compound & space group & case & method & remark & result \\
\hline
HfO2 & Pca21 & Si on Hf's site next to interstitial O, charge +2, at a 3-fold site of O, C1 symmetry, local vibrational mode: the 2nd highest of 4 & PBEsol at r²SCAN's lattice & its lab check passed, but had no case like this & ν_harm 859 cm-1 \\
P on Si's site with added H near the interface of HfO2 on Si(001) & - & 8.5 Å into the Si from interface 1, the upper (001) face of Si against HfO2 & HSE06 & one site in one model; the passivant doesn't stay bonded at the defect; this method missed its lab check & thermodynamic charge-state transition energy (+2/0) from the top of the silicon valence band 0.26 eV \\
Zn-doped Σ9 (114)[1-10] symmetric tilt grain boundary in fcc Cu & - & areal solute density 0.92 atoms/nm² & r2SCAN & this method missed its lab check; a lower structure may exist & segregation energy at the most favorable segregation site, referenced to the lowest-energy bulk Cu site (negative means segregation is favorable) -0.08 eV \\
F-covered HfN(100) at a coverage of 29.4 F atoms/nm², starting from the clean surface & - & 0.81 nm² slab cell & r²SCAN+rVV10 & a rebuilt layer, which a real surface needn't reach; the slab may be too thin & Q_Bader (mean, before modification) of surface Hf that ends up bonded to 3 added F 1.99 e; average Bader charge on surface Hf atoms with 3 added F, after surface modification 2.61 e; mean interatomic distance, prior to modification, along the Hf–N back bonds that stay intact, for surface Hf binding 3 added F 2.254 Å; mean d(Hf–N) of intact back bonds, post-modification, surface Hf with 3 added F 2.242 Å \\
gaseous GaMe2(SMe) & - & name: (methanethiolato)dimethylgallium & binary-encounter-Bethe (BEB) theory on Hartree-Fock orbitals with an ωB97M-V threshold & this method missed its lab check & maximum total EI cross section 15.6 Å² \\
ordered ZnSe0.25S0.75 & P-43m & substitutional Ge on the S site, chemically ordered alloy & DD-RSH-CAM & - & nearest-neighbour Ge–Zn distance, charge state -1 2.39 Å; off-center distance of the Ge dopant, charge state -1 0.02 Å; nearest-neighbour Ge–Zn distance, charge state -2 2.34 Å; off-center distance of the Ge dopant, charge state -2 0.02 Å \\
LaAlO3 (amorphous) & - & reaction Al-O + H2 → Al-H + H-O of one molecule with one Al-O bond, at one 1.76 Å bond picked for a low transition state, with the attacked Al bonded to 4 O, and the leaving O to 1 Al and 3 La at angles of 84°, 123° and 131° to the bond, at the transition state & r²SCAN+rVV10 & a learned potential made the glass; other bonds change too; the attacked bond doesn't fully break; a higher saddle may lie on the way & imaginary vibrational frequency with the remaining glass atoms frozen 306 cm-1; leaving-group distance d(Al–O_lg) at the attacked Al 1.81 Å; distance between the attacked Al and the attacking H of the molecule 2.28 Å; distance between the attacking H of the molecule and the transferred H 1.10 Å; distance between the leaving O and the transferred H 1.16 Å \\
amorphous InGaZnO4 capped with amorphous Al2O3 & - & O atom (bonded to 1 H at 0.96 Å, 1 Ga at 2.07 Å, 1 In at 2.21 Å and 1 Zn at 2.29 Å; bonded to the added H; 0.9 Å into the amorphous InGaZnO4 from the interface) at an O vacancy with added H (charge +3; 0.4 Å into the amorphous InGaZnO4 from the interface) in a stack & r²SCAN ΔSCF on HSE06 geometries & atoms' shifts narrowly missed their lab check; one small model of the interface; includes a wider rearrangement of the stack; an unsure alignment; atoms move off their sites; the passivant doesn't stay bonded at the defect & O 1s binding energy shift relative to the average inside the defect-free amorphous InGaZnO4 2.24 eV \\
clean (0001) surface of Co & - & reaction NMe2* + H* → HNMe2 (ligand's removal by adsorbed hydrogen; following HNMe2 → NMe2* + H*), in-plane supercell area 0.84 nm² & RPBE//r²SCAN+rVV10 & not checked against measurements & Ea 1.08 eV; Ea,rev (from adsorbed products) 1.43 eV; overall reaction barrier, maximum energy rise from any state to a subsequent state, including product desorption 1.08 eV \\
aluminum nitride & - & substitutional C on the N site neighboring substitutional Ge on the Al site, charge +1, spin 1/2, about Cs symmetry, nucleus: Al with 3 N at 1.87 to 1.91 Å and 1 C at 1.97 Å, 1.97 Å from the atom with the most spin, mean of 2 alike & r²SCAN on HSE06 geometries & - & quadrupole coupling constant CQ(²⁷Al) 3.81 MHz; local spin population from Voronoi analysis 0.010 electrons \\
Al3Hf & I4/mmm & freestanding 2.96 nm thick membrane with (101) surface orientation, made, D0₂₂ structure, 33 atomic layers, Al-terminated on both faces with the cut 0.90 Å above the next Al layer, 300 K, current along [010] & PBEsol + non-self-consistent spin-orbit coupling on rescaled r²SCAN geometries & not checked against measurements; partly reconstructed from the ideal cut & ballistic Landauer conductance per unit width at μ − EF = -0.2 eV 18.2 G₀/nm; ballistic Landauer conductance per unit width at μ − EF = -0.1 eV 17.1 G₀/nm; ballistic Landauer conductance per unit width at μ − EF = +0.1 eV 14.7 G₀/nm; ballistic Landauer conductance per unit width at μ − EF = +0.2 eV 13.8 G₀/nm \\
RhF6* dissociation to RhF5* + F* on Zn/Rh(111) with 15.9 Zn atoms/nm² & - & slab cell with a surface area of 1.01 nm² & r²SCAN+rVV10//rev-vdW-DF2 & the same calculation in rev-vdW-DF2 missed its lab check on clean surfaces' barriers; it may split as it lands; the slab's lower magnetic state isn't used; further bonds break past the saddle & ETS − EIS, with the adsorbed reactant as initial state 0.20 eV \\
non-crystalline In–Ga–Zn oxide with [In]:[Ga]:[Zn] = 5:1:6 & - & In atom (bonded to 5 O at 2.04 to 2.25 Å), sample 5, generated by quenching, no defect introduced & r2SCAN & such values missed their lab check, which had only other elements; a learned potential made the glass & QCC C_Q for In-115 -128 MHz; electric field gradient asymmetry parameter 0.44 \\
fluorinated α-Al2O3(0001) slab, 5.1 F nm⁻² terminal and 5.1 F nm⁻² bridging & - & recoil ejection of AlF from the surface, 33.07 eV recoil along the outward surface normal applied to AlF as a unit, bridging ligands included, 5 Al-O and 2 F-Al surface bonds, Al 3.24 Å beneath the topmost atom, 1.37 nm² supercell, T = 0 K, single MD trajectory & r²SCAN molecular dynamics & - & increase in potential energy at t = 124.87 fs 20.95 eV; increase in potential energy at t = 152.17 fs 22.78 eV \\
La2O3 (amorphous) & - & reaction La-O + NH3 → La-NH2 + H-O of one molecule with one La-O bond, reaction at one typical 2.36 Å bond, where the attacked La has 6 O ligands and the departing O binds 4 La at 100°, 120° and 133° to that bond & rev-vdW-DF2 on r²SCAN+rVV10 geometries & barely checked against measurements; a learned potential made the glass; other bonds change too; probably about 0.2 eV too low, to judge by coupled cluster on molecules; the search is unsure in glasses with a metal; includes the molecule's move from another atom, where it may react more easily; the attacked bond doesn't fully break; a higher saddle may lie on the way & ΔE‡ relative to the molecule's lowest minimum beside the bond 0.76 eV \\
In-Zn-O in the amorphous phase (In:Zn at. ratio 1:3) & - & O atom (neighbours Zn at 2.00 Å (which has 3 O), Zn at 2.04 Å (4 O), In at 2.12 Å (5 O), In at 2.17 Å (6 O); 2.07 Å from the defect) at an O vacancy holding one H (charge +1; as H on metal; the missing O was bonded to 3 In and 1 Zn; nearest metals In at 2.0 Å, In at 2.3 Å, Zn at 2.6 Å, In at 2.7 Å and In at 3.6 Å) & HSE06 on r²SCAN geometries & such values missed their lab check; a learned potential made the glass & ¹⁷O quadrupole coupling C_Q (eQV_zz/h) -3.29 MHz; electric field gradient asymmetry parameter 0.71 \\
tungsten diselenide & - & Se recoil, 2H polytype, bonded to 3 W, 150-atom supercell at 0 K, r2SCAN+rVV10 lattice, recoil along [-1 0.24 0.76 0.03], 38° off a bond direction, passing 1.0 Å from the Se atom 3.1 Å ahead & r²SCAN molecular dynamics & not checked against measurements & TDE for any surviving defect 26.0 eV; minimum recoil energy to create a vacancy–interstitial pair of either the recoiling atom or another atom 26.0 eV \\
rutile titanium dioxide & P42/mnm & substitutional Ir on the Ti site, charge -1, atom: O with 2 Ti at 1.93 Å and 1 Ir at 2.00 Å, 2.0 Å from the defect & r2SCAN & - & net Bader charge on O in the ground state -1.08 e; defect-induced change in the Bader charge on oxygen 0.09 e \\
(101) face of alpha-cristobalite SiO2 carrying 4.9 hydroxyls per square nanometre as single silanols & - & N atom (in C16H41HfN4; bonded to 2 C and Hf; N-C 1.46 Å, N-Hf 2.11 Å) of reacted Hf(NEt2)4 (turned into C16H41HfN4 (with H from the slab, on O)), surface concentration Γ = 0.61 nm⁻² & HSE06 ΔSCF on r²SCAN+rVV10 geometries & not checked against measurements; other products may be lower & N 1s core-level shift (CLS) vs. N bonded to 2 C and Hf in gas-phase TDEAH -0.56 eV \\
Si DB backed by three O atoms near the Si0.75Ge0.25(001)/SiO2 interface, Si0.75Ge0.25 strained to Si & - & 3.6 Å into the amorphous SiO2 from interface 2, total charge 0, reaction: Si• + NH3 → Si-NH2 + H & RPBE & one path at one site in one model; the bonds that change differ from those named; an end point may not be fully relaxed; not checked against measurements & ETS − E(DB⁰) − E(NH3, gas) 0.45 eV \\
non-crystalline In–Ga–Zn oxide with [In]:[Ga]:[Zn] = 2:1:3 & - & O atom (bonded to 4 Zn; 2.77 Å from the defect) at an O vacancy holding one H (charge -1; as H on metal; the missing O was bonded to 1 In and 2 Zn; nearest metals Zn at 1.2 Å, In at 1.8 Å, Zn at 2.0 Å, Zn at 3.2 Å and Zn at 3.3 Å) & r2SCAN & such values missed their lab check; a learned potential made the glass; it may ionize in a larger cell; metals trap two of the electrons, and in HSE06 such forms are almost never as stable as charge +1 & ¹⁷O quadrupole coupling C_Q (eQV_zz/h) 2.07 MHz; electric field gradient asymmetry parameter 0.79 \\
the gas-phase protolysis Rh(C2H4)2(acac) + N2H4 → Rh(NH2NH)(C2H4)2 + Hacac & - & Hacac: acetylacetone (enol), acac: acetylacetonate & ωB97M-V//ωB97X-D3(BJ) & this method missed its lab check on transition metals' reaction enthalpies & reaction enthalpy ΔHr (298 K) 96.0 kJ/mol; Gibbs free energy change for the reaction at 100 °C and 1 bar 84.8 kJ/mol; Gibbs free energy change for the reaction at 200 °C and 1 bar 81.3 kJ/mol; Gibbs free energy change for the reaction at 300 °C and 1 bar 77.9 kJ/mol; Gibbs free energy change for the reaction at 400 °C and 1 bar 74.3 kJ/mol \\
reaction AlH* → Al* + H* on Al/Cu-terminated θ-CuAl2(101) & - & - & r²SCAN+rVV10//rev-vdW-DF2 & this method puts whole depositions too far uphill & reaction energy for separately adsorbed reactants and products -0.44 eV \\
beta-silicon carbide & - & substitutional Sb on the Si site, in the q = +1 charge state & HSE06 (partly with r²SCAN force constants) + T-matrix & not checked against measurements; the defect's scattering is probably a little low; a charged defect's resonance can depend on the cell's size; from a small supercell, whose images affect the defect strongly & ν_res, lowest resonant scattering frequency of phonons, sharp or broad, from phase shifts 5.1 THz \\
non-crystalline In–Ga–Zn oxide with [In]:[Ga]:[Zn] = 1:2:1 & - & O atom (bonded to 2 In and 1 Zn at 1.91 to 2.09 Å), sample 5, generated by quenching, no defect introduced & HSE06 on r²SCAN geometries & such values missed their lab check; a learned potential made the glass & ¹⁷O quadrupole coupling C_Q (eQV_zz/h) 4.89 MHz \\
P-site-doped AlP (F-43m) with 3.8×10²⁰ Se atoms per cm³ (1.56% of that sublattice) & - & periodic neutral impurities, r2SCAN lattice of the undoped host, spin-orbit coupling neglected & HSE06 on r²SCAN geometries & this method missed its lab check & calculated band gap change of the undoped host at the same electron concentration in a jellium background -0.024 eV; m*e,opt of the undoped host at matched carrier density with jellium compensation 0.371 m0; unscreened plasma energy Ep of the undoped host with an equal conduction-electron density on a uniform positive background 1.19 eV \\
reaction Ti(CH3)2Cp2* + H* → Ti(CH3)Cp2* + CH4* on Si/Ti-terminated Ti5Si3(0001) & - & - & harmonic transition-state theory on RPBE//rev-vdW-DF2 & the program warned about an electronic state & log10 of the forward reaction rate per site in s⁻¹ at unit coverages and 200 °C -4.9; log10 of the forward reaction rate per site in s⁻¹ at unit coverages and 300 °C -1.6; log10 of the forward reaction rate per site in s⁻¹ at unit coverages and 400 °C 0.8 \\
dissociation step *cyclo[CH(SiI3)CHCHCHCH] → *C5H5 + *SiI3 on HfSi(210) (Si-terminated, axes b < c < a) & - & - & harmonic transition-state theory on r²SCAN+rVV10//rev-vdW-DF2 & the same calculation in rev-vdW-DF2 missed its lab check on barriers; an adsorbate has partly split; it probably has a faster way to split; further bonds break past the saddle & lg(k_rev/s⁻¹) at 300 °C, site-normalised, unit coverages -3.9 \\
trigonal yttrium oxyfluoride & - & Ag interstitial & r²SCAN with HSE06 band edges & a lower state may be missing; less sure for a partly filled d or f shell; the carriers may be the host's own; a charge may not be stable; the host's gap may be too narrow & E(+2/+1) - E_VBM 0.92 eV; E_CBM - E(+2/+1) 5.72 eV \\
reaction Cu(hfac)(vtms)(g) + [AlCl3]2(g) + 2 H2(g) → CuAl(s) + Al(hfac)Cl2(g) + vtms(g) + 4 HCl(g) & - & hfac: hexafluoroacetylacetonate, vtms: vinyltrimethylsilane, SiC5H12 & optB88-vdW//rev-vdW-DF2 & this method missed its lab check, putting depositions too far uphill & electronic contribution to the reaction energy 3.18 eV; ΔG_rxn (200 °C, each gas at 1 bar) 1.64 eV; ΔG_rxn (300 °C, each gas at 1 bar) 1.32 eV; ΔG_rxn (400 °C, each gas at 1 bar) 1.02 eV \\
a-AlOF & - & ligand transfer F* + SOCl2 → Cl* + SOFCl, which hands Cl to a top Al atom (originally bonded to 4 F and 2 O), 1.39 nm² slab cell & transition-state theory on rev-vdW-DF2//r²SCAN+rVV10 & r2SCAN+rVV10 missed its lab check on barriers; a higher saddle may lie on the way; a lower path may exist; one site of one small amorphous model; the barrier may be largely the molecule's release from another site; the starting site has a lower form & lg(r/s⁻¹) per free surface site at 150 °C, starting from the gas at a pressure of 1 Torr -7.2; lg(r/s⁻¹) per free surface site at 250 °C, starting from the gas at a pressure of 1 Torr -5.8; lg(r/s⁻¹) per free surface site at 350 °C, starting from the gas at a pressure of 1 Torr -4.9; log10(k/s⁻¹) from the adsorbed state at 150 °C -2.4; log10(k/s⁻¹) from the adsorbed state at 250 °C 0.4; log10(k/s⁻¹) from the adsorbed state at 350 °C 2.4 \\
aqueous [Sb(C6H4O2)(OH)4]⁻ & - & octahedral, singlet, ligand bound by 2 phenolic O; ligand, in any protonation state: catecholate & B3LYP-D4/C-PCM with no outer waters & - & maximum harmonic vibrational wavenumber 3773 cm-1 \\